Crystal, Symmetry, System, Functional, Remark, Result
LiICl2, P63/mmc, -, GAM, doubtful, ⟨ε_∞⟩ 3.601; direction-averaged n(0) 1.897
CdZn2S2Se, C222, +0.5% biaxial strain in the (001) plane, GGA-PBEsol, -, min. optical phonon freq. at Γ (imag. as negative) 29.02 cm^-1
AgCu2Ga, P-6m2, -, PET-OMAD-S (machine-learned potential), without LO-TO splitting, highest phonon wavenumber at q = 0 (without LO–TO splitting) 239 cm^-1
CaMo2O4, I41/amd, -, PBEsol+U+SOC, -, theoretical bandgap energy 2.20 eV
Ca2AsSb2, Immm, -, r2SCAN+SOC, -, ΔH_f -0.88 eV/atom
AlSiP, R3m, "+2.25% biaxial strain in the (11-20) plane, other dimensions held", LAK, -, theoretical minimum direct band gap 2.485 eV
Pt5In, P-62m, +0.8% (0001) biaxial strain, vdW-DF-cx, -, cell volume per atom 16.0 A^3/atom
NbW2, Cmme, -, GGA-PBEsol, -, cell volume per atom 16.2 A^3/atom
Cu2Al2S3Te, C2, +0.75% (100) biaxial strain, LDA, -, energy difference ΔE with respect to the unstrained lattice 0.624 meV per atom; average of the two in-plane principal stresses (tension taken as positive) 0.664 GPa
BaIr2Ni, R3m, -, OFR2, -, "near-Fermi-level density of states (DOS, window half-width ≈ 0.2 eV) 1.029 states/eV per atom; Fermi velocity averaged over the Fermi surface 1.097 10⁵ m/s"
Ba3Fe2PbSe9, P-3m1, -, HSE06, -, theoretical bandgap energy 0.00 eV
W3N2, R-3c, -, HISS+SOC, -, cell volume per atom 11.1 A^3/atom